Simulation summary

Q: What does LAK on r²SCAN geometries give for an O atom (bonded to 1 In and 3 Zn; 2.95 Å from the defect) at an O vacancy holding two H (charge +2; as one H on metal and a hydroxyl; the missing O was bonded to 1 In, 1 Ga and 1 Zn; nearest metals In at 2.0 Å, Ga at 2.0 Å, Zn at 2.5 Å, Zn at 2.9 Å and Ga at 2.9 Å) in amorphous InGaZnO4 (cooled at 3 K/ps) (remark: such values missed their lab check; a learned potential made the glass)?
A: The C_Q (e²qQ/h) of ¹⁷O is -2.87 MHz.

Q: What does r2SCAN meta-GGA give for an O atom (bonded to 2 In and 2 Zn; 3.02 Å from the defect) at an O vacancy (charge 0; the missing O was bonded to 3 In and 1 Zn; nearest metals Zn at 1.5 Å, In at 2.0 Å, In at 2.4 Å, In at 2.7 Å and In at 3.4 Å) in a-In–Ga–Zn–O with cation ratio In:Ga:Zn = 3:1:2 (remark: such values missed their lab check; a learned potential made the glass; includes a lasting rearrangement of the glass)?
A: The C_Q (e²qQ/h) of ¹⁷O is 4.81 MHz and the EFG asymmetry parameter η is 0.08.

Q: What does r2SCAN meta-GGA give for an O atom (bonded to 3 In; 3.91 Å from the defect) at interstitial H (charge -1; as a hydroxyl; nearest metals Zn at 2.4 Å, Zn at 2.5 Å, In at 2.7 Å, In at 2.7 Å and In at 3.5 Å) in amorphous In-Zn mixed oxide with a molar In-to-Zn ratio of 5:1 (remark: such values missed their lab check; a learned potential made the glass; it may ionize in a larger cell; metals trap two of the electrons, and in HSE06 such forms are almost never as stable as charge +1; includes a lasting rearrangement of the glass)?
A: The C_Q (e²qQ/h) of ¹⁷O is 5.80 MHz and the EFG asymmetry parameter η is 0.24.

Task: estimate the r2SCAN meta-GGA result for an O atom (bonded to 2 In and 1 Zn; 3.54 Å from the defect) at interstitial H (charge +1; as a hydroxyl; nearest metals Ga at 2.5 Å, Zn at 2.6 Å, In at 2.7 Å, Zn at 2.8 Å and In at 3.0 Å) in amorphous In-Ga-Zn oxide (In:Ga:Zn = 2:1:1) (remark: such values missed their lab check; a learned potential made the glass; includes a lasting rearrangement of the glass).
Answer: C_Q (e²qQ/h) of ¹⁷O 3.24 MHz and EFG asymmetry parameter η 0.53

Task: estimate the r2SCAN meta-GGA result for an O atom (bonded to 2 Ga and 1 Zn; 3.80 Å from the defect) at an O vacancy (charge +2; the missing O was bonded to 1 In, 1 Ga and 1 Zn; nearest metals Ga at 2.3 Å, Zn at 2.4 Å, In at 2.5 Å, Ga at 2.7 Å and Zn at 3.2 Å) in a-In–Ga–Zn–O with cation ratio In:Ga:Zn = 1:3:6 (remark: such values missed their lab check; a learned potential made the glass).
Answer: C_Q (e²qQ/h) of ¹⁷O 6.10 MHz and EFG asymmetry parameter η 0.53

Q: What does HSE06 on r²SCAN geometries give for an O atom (bonded to 2 In, 1 Ga and 1 Zn; 3.59 Å from the defect) at an O vacancy holding one H (charge -1; as H on metal; the missing O was bonded to 2 In, 1 Ga and 1 Zn; nearest metals In at 1.8 Å, In at 1.9 Å, In at 2.7 Å, In at 3.3 Å and Ga at 3.6 Å) in a-In–Ga–Zn–O with cation ratio In:Ga:Zn = 5:1:3 (remark: such values missed their lab check; a learned potential made the glass; it may ionize in a larger cell; metals trap two of the electrons, and in HSE06 such forms are almost never as stable as charge +1)?
A: The C_Q (e²qQ/h) of ¹⁷O is 2.58 MHz.

Q: What does r2SCAN meta-GGA give for an O atom (bonded to 1 In and 3 Zn; 2.94 Å from the defect) (the lower in coupling of 2 such) at an O vacancy (charge 0; the missing O was bonded to 1 In and 4 Zn; nearest metals Zn at 1.7 Å, Zn at 1.7 Å, In at 2.3 Å, Zn at 2.3 Å and Zn at 2.4 Å) in amorphous In-Zn mixed oxide with a molar In-to-Zn ratio of 1:5 (remark: such values missed their lab check; a learned potential made the glass; it may ionize in a larger cell)?
A: The C_Q (e²qQ/h) of ¹⁷O is -2.86 MHz and the EFG asymmetry parameter η is 0.43.

Task: estimate the r2SCAN meta-GGA result for an O atom (bonded to 3 Ga; 2.83 Å from the defect) at an O vacancy holding one H (charge +1; as H on metal; the missing O was bonded to 3 Ga; nearest metals Ga at 1.8 Å, Ga at 2.0 Å, Ga at 2.1 Å, Ga at 2.8 Å and Ga at 3.4 Å) in a-In–Ga–Zn–O with cation ratio In:Ga:Zn = 1:4:1 (remark: such values missed their lab check; a learned potential made the glass).
Answer: C_Q (e²qQ/h) of ¹⁷O 4.79 MHz and EFG asymmetry parameter η 0.60

Task: estimate the LAK on r²SCAN geometries result for an O atom (bonded to 2 Ga and 1 Zn; 3.50 Å from the defect) at an O vacancy holding two H (charge +2; as one H on metal and a hydroxyl; the missing O was bonded to 1 In and 3 Zn; nearest metals Zn at 2.0 Å, Zn at 2.0 Å, In at 2.1 Å, Zn at 2.4 Å and Zn at 3.6 Å) in a-In–Ga–Zn–O with cation ratio In:Ga:Zn = 1:1:2 (remark: such values missed their lab check; a learned potential made the glass).
Answer: C_Q (e²qQ/h) of ¹⁷O -3.64 MHz

Task: estimate the HSE06 on r²SCAN geometries result for an O atom (bonded to 3 In at 1.99 to 2.08 Å) in amorphous In-Ga oxide (In:Ga = 2:1) (defect-free, quenched sample 1) (remark: such values missed their lab check; a learned potential made the glass).
Answer: C_Q (e²qQ/h) of ¹⁷O 5.38 MHz

Task: estimate the LAK on r²SCAN geometries result for an O atom (bonded to 1 In and 3 Zn; to 1 In, 1 Ga and 2 Zn without the defect; 3.92 Å from the defect) at an O vacancy holding two H (charge +2; as one H on metal and a hydroxyl; the missing O was bonded to 1 In, 1 Ga and 2 Zn; nearest metals Ga at 1.8 Å, Zn at 2.1 Å, In at 2.5 Å, Zn at 2.9 Å and Zn at 3.5 Å) in amorphous In-Ga-Zn oxide (In:Ga:Zn = 4:2:3) (remark: such values missed their lab check; a learned potential made the glass; the sign means little, as η is near 1).
Answer: C_Q (e²qQ/h) of ¹⁷O -1.67 MHz

Q: What does HSE06 on r²SCAN geometries give for an O atom (bonded to 2 In and 2 Zn; 2.88 Å from the defect) at an O vacancy holding two H (charge +2; as one H on metal and a hydroxyl; the missing O was bonded to 3 In and 1 Ga; nearest metals Ga at 1.8 Å, In at 2.3 Å, In at 2.5 Å, In at 2.5 Å and Ga at 3.6 Å) in a-In–Ga–Zn–O with cation ratio In:Ga:Zn = 2:1:2 (remark: such values missed their lab check; a learned potential made the glass)?
A: The C_Q (e²qQ/h) of ¹⁷O is -1.93 MHz.